| formula | symmetry | case | method | remark | result |
|---|---|---|---|---|---|
| In2SeS | R3m | - | HSE06@PBE | - | calculated bandgap 0.97 eV |
| FeMn3 | Pm-3m | - | r²SCAN | doubtful | lowest zone-centre optic mode frequency (negative when imaginary) 162.7 1/cm |
| hafnium carbide HfC | P3m1, #156 | - | PET-OMat-S (machine-learned potential) | - | mean atomic volume 15.8 A^3/atom |
| Ge1 S1 Sb2 Te3 | - | freestanding sheet, +1.6% uniaxial strain along a shortest lattice vector | GGA-PBEsol | - | energy difference ΔE with respect to the unstrained lattice 1.324 meV/atom; uniaxial stress as force per unit width (positive for tension) 1.435 N/m |
| indium gallium aluminum arsenide InGaAlAs3 | P3m1, #156 | - | HSE06 | - | calculated bandgap 0.78 eV |
| C1 Mo2 P3 Ru2 | P3m1, #156 | +1.5% biaxial strain in the (0001) plane | GGA-PBE | - | mean atomic volume 13.5 A^3/atom |
| InGaSe2 | R3m | - | SevenNet-0+D3(BJ) (machine-learned potential) | - | incompressibility 32 GPa |
| Y2CrFeO6 | P21/c | - | r²SCAN | - | maximum spin magnetic moment on a single atom 4.080 Bohr magnetons |
| Ge5 Si3 | P3m1, #156 | - | PET-OMat-S (machine-learned potential) | - | ΔE_f 0.02 eV atom⁻¹ |
| Ba1 Hf1 O6 Sr1 Ti1 | F-43m, #216 | - | LDA | - | mean atomic volume 12.8 A^3/atom |
| In1 Si1 | P63mc, #186 | - | PET-OMAD-S (machine-learned potential) | - | ΔE_f 0.48 eV atom⁻¹ |
| Mo-Ag compound MoAg | Cmmm, #65 | +1.6% biaxial strain in the (001) plane, other dimensions held | GGA-PBEsol | - | mean nearest-neighbour distance 2.674 Å; smallest first-neighbour distance of molybdenum 2.674 Å; longest center-to-vertex distance in the Mo coordination polyhedron 3.457 Å |